First-principles data

compound & symmetry & system & method & tensile surface stress averaged over directions [N/m] \\
\hline
(010) MgS4Ta2 surface & Imm2 & terminated by a half layer of Mg, with 2 S beneath & r2SCAN meta-GGA & -0.5 \\